1. Cl⁺ fragment ion production via e⁻ + MoCl(CO)4 → Mo(CO)4 + Cl⁺ + 2e⁻ in the gas phase: r2SCAN-D4//ωB97X-D3(BJ) (remark: not checked against measurements) thermochemical threshold Eth(0 K) 16.12 eV
2. the gas-phase dissociative electron attachment e⁻ + RuS → Ru⁻ + S: ωB97M-V//ωB97X-D3(BJ) (remark: not checked against measurements; an atom's spin-orbit lowering may be too small) thermochemical threshold Eth(0 K) 2.98 eV
3. SiI3/δ-Ni2Si(100) (Ni-terminated, axes b < a < c): rev-vdW-DF2 (remark: some starts fell apart, so it may be short-lived) d(I_ads–Ni_surf), shortest 2.55 angstrom, d(Si_ads–Ni_surf), shortest 2.21 angstrom, longest I–Si bond in the adsorbed species 2.76 angstrom
4. corundum (Al2O3), complex of a C substitutional on Al and a N substitutional on O, charge -1, spin 1/2, about C1 symmetry, nucleus: C with 1 N at 1.38 Å and 2 O at 1.44 Å, part of the defect and with the most spin: r2SCAN on HSE06 geometries (remark: this charge is never the stable one; in a test radical the isotropic part was over 25% off the all-electron value) ¹³C Fermi contact term a 357 MHz, dipolar part of the ¹³C hyperfine interaction, (A∥ − A_iso)/2 79.9 MHz
5. amorphous In-Ga-Zn-O (In:Ga:Zn = 3:1:1), O atom (bonded to 2 In and 1 Zn; 2.73 Å from the defect) at an O vacancy holding two H (charge +2; as one H on metal and a hydroxyl; the missing O was bonded to 2 In and 2 Zn; nearest metals In at 2.0 Å, Zn at 2.2 Å, In at 2.4 Å, Zn at 2.7 Å and Zn at 3.1 Å): r2SCAN (remark: such values missed their lab check; a learned potential made the glass) oxygen-17 quadrupolar coupling C_Q -3.04 MHz, EFG asymmetry parameter η 0.86
6. reaction Ni(iPr-amd)2* → Ni(CH3CH(CH3)NC(CH3)NC(CH3)CH3)(iPr-amd)* + H* on Al/Ni-terminated NiAl(110) precovered with 0.6 iPr-amd per nm², 1.64 nm² cell, iPr-amd: N,N'-diisopropylacetamidinate: RPBE//rev-vdW-DF2 ETS relative to the gas-phase reactant 2.52 eV
7. the gas-phase dissociative ionization e⁻ + P(OH)2 → P(OH) + OH⁺ + 2 e⁻: CCSD(T)//ωB97X-D3(BJ) (remark: not checked against measurements) thermochemical threshold Eth(0 K) 16.95 eV
8. Ru (0001), bare, reaction Ru(EtCp)(dmpd) → C14H19Ru* + H* (by C-H scission; Ru(EtCp)(dmpd) = (2,4-dimethylpentadienyl)(ethylcyclopentadienyl)ruthenium) at a full inhibitor layer of acetylacetone (enol) (bound by Hacac → C5H7O2* + ½ H2; 2.5 per nm²), 1.57 nm² supercell, gas pressure 10 Pa: transition-state theory on rev-vdW-DF2//r2SCAN+rVV10 (remark: not checked against measurements; assumes that the H is carried off; the inhibitors move aside, over an unknown barrier; with estimated vibrations) base-10 logarithm of the per-site net rate in s⁻¹ at 150 °C, assuming no competing reactions -8.8, base-10 logarithm of the per-site net rate in s⁻¹ at 250 °C, assuming no competing reactions -7.3, base-10 logarithm of the per-site net rate in s⁻¹ at 350 °C, assuming no competing reactions -6.3
9. amorphous In-Ga-Zn-O (In:Ga:Zn = 1:1:2), In atom (bonded to 6 O; 3.86 Å from the defect) at an O vacancy (charge 0; the missing O was bonded to 2 Ga and 1 Zn; nearest metals Ga at 1.6 Å, Ga at 1.6 Å, Zn at 2.4 Å, Zn at 3.2 Å and Zn at 3.6 Å): r2SCAN (remark: not checked against measurements; a learned potential made the glass; with the core hole its sign may differ) In 1s binding energy shift in the initial-state approximation, relative to the In mean in the pristine film 0.04 eV, In 1s binding energy shift in the initial-state approximation, relative to the same atom without the defect 0.20 eV
10. gas-phase dissociative electron attachment e⁻ + Nb(NtBu)H2 → Nb(NtBu)H⁻ + H: CCSD(T)//ωB97X-D3(BJ) (remark: not checked against measurements; some of this molecule's thresholds have a large triples correction; a ground state's spin is unsure) thermochemical threshold Eth(0 K) 2.21 eV
11. Si(100)-(2×1), with one H on each dimer atom, reaction Si-H* + TaCl5 → Si-TaCl4* + HCl (ligand exchange on a hydrogen-ended surface), 1.18 nm² cell: r2SCAN+rVV10 (remark: its k-points omit Γ, so the gap may be too wide) vacuum-referenced LUMO level of the slab after the step and desorption of any gaseous product -4.09 eV
12. amorphous In-Ga-Zn-O (In:Ga:Zn = 2:1:1), In atom (bonded to 6 O; 3.97 Å from the defect) at interstitial H (charge +1; as a hydroxyl; nearest metals In at 2.6 Å, Ga at 2.6 Å, In at 2.6 Å, Ga at 2.6 Å and In at 2.9 Å): LAK on r2SCAN geometries (remark: such values missed their lab check, which had only other elements; a learned potential made the glass; includes a lasting rearrangement of the glass) ¹¹⁵In C_Q -206 MHz